When amorphous Ta45Si35Ti10Y10 oxide is calculated with a learned potential, the density is 4.893 g/cm³, the number density is 66.960 atoms/nm³ and the mean coordination of the cations is 5.004.
We ran r²SCAN+rVV10 on amorphous Zr0.58Ba0.33Si0.09Ox (remark: a learned potential made the glass) and found that its density is 5.126 g/cm³, its Young's modulus is 83.036 GPa, its mean coordination of the cations is 6.326, its mean bond length is 2.345 Å and its formation energy is -3.493 eV/atom.
We ran r²SCAN+rVV10 on amorphous Hf-Y-Zr-Si-O-N (cation ratio Hf:Y:Zr:Si = 51:23:15:11, N/(N+O) = 0.16) (remark: a learned potential made the glass) and found that its density is 7.432 g/cm³, its Young's modulus is 140.025 GPa, its mean coordination of the cations is 6.060, its mean bond length is 2.141 Å and its formation energy is -3.332 eV/atom.
When amorphous Si0.38Y0.33Sr0.2Ti0.09Ox is calculated with a learned potential, the density is 3.914 g/cm³, the number density is 70.590 atoms/nm³ and the mean coordination of the cations is 5.624.
We ran r²SCAN+rVV10 on amorphous Al-Hf-O-N (cation ratio Al:Hf = 59:41, N/(N+O) = 0.18) (remark: a learned potential made the glass) and found that its density is 6.293 g/cm³, its Young's modulus is 152.950 GPa, its mean coordination of the cations is 5.090, its mean bond length is 1.962 Å and its formation energy is -3.045 eV/atom.
When amorphous Sb42As11Se47 is calculated with r²SCAN+rVV10 (remark: a learned potential made the glass), the density is 5.31 g/cm³.
When amorphous BAlOx (B:Al = 69:31) is calculated with r²SCAN+rVV10 (remark: a learned potential made the glass), the density is 2.208 g/cm³, the Young's modulus is 46.002 GPa, the mean coordination of the cations is 3.467, the mean bond length is 1.537 Å and the formation energy is -2.706 eV/atom.
We ran DFT (r2SCAN) on amorphous Fe–W–B (55 at.% Fe, 13 at.% W and 32 at.% B) (remark: a learned potential made the glass) and found that its density is 9.38 g/cm³.
We ran r²SCAN+rVV10 on amorphous Ga–As–S (18 at.% Ga, 22 at.% As and 60 at.% S) (remark: a learned potential made the glass) and found that its density is 3.19 g/cm³.
We ran DFT (r2SCAN) on amorphous Co–P–C (69 at.% Co, 21 at.% P and 10 at.% C) (remark: a learned potential made the glass) and found that its density is 7.675 g/cm³, its mean coordination is 10.865, its mean bond length is 2.409 Å and its formation energy is -0.031 eV/atom.
When amorphous Si–As–Te (27 at.% Si, 20 at.% As and 53 at.% Te) is calculated with r²SCAN+rVV10 (remark: a learned potential made the glass), the density is 4.53 g/cm³.
When amorphous Ge–Sb–Te (35 at.% Ge, 20 at.% Sb and 45 at.% Te) is calculated with a learned potential, the density is 5.636 g/cm³, the number density is 31.663 atoms/nm³ and the mean coordination is 3.178.
We ran r²SCAN+rVV10 on amorphous As40Se43Te17 (remark: a learned potential made the glass) and found that its density is 4.69 g/cm³.
We ran r²SCAN+rVV10 on amorphous Si–Se (17 at.% Si and 83 at.% Se) (remark: a learned potential made the glass) and found that its density is 3.76 g/cm³.
When amorphous SiMgOx (Si:Mg = 90:10) is calculated with r²SCAN+rVV10 (remark: a learned potential made the glass), the density is 2.353 g/cm³, the Young's modulus is 75.690 GPa, the mean coordination of the cations is 4.024, the mean bond length is 1.661 Å and the formation energy is -2.964 eV/atom.
When amorphous Hf64Al29Zr7 oxide is calculated with r²SCAN+rVV10 (remark: a learned potential made the glass), the density is 7.76 g/cm³.